Calculated properties

Q: What does r²SCAN+U give for Mg2FeWO6 (space group P21/c)?
A: The elastic constant (C11) is 256 GPa, the elastic constant (C12) is 123 GPa, the elastic constant (C13) is 93.6 GPa, the elastic constant (C22) is 330 GPa, the elastic constant (C23) is 104 GPa and the elastic constant (C33) is 167 GPa.

Task: estimate the DFT-r2SCAN result for Bi2CdO2Se2 (space group P42/nmc).
Answer: electron density of states mass 0.61 m_e, effective density of conduction states at 300 K 1.2e+19 per cm³, distance to the next conduction band 0.00 eV, hole mass 0.80 m_e, hole density of states mass 3.7 m_e and effective density of valence states at 300 K 1.8e+20 per cm³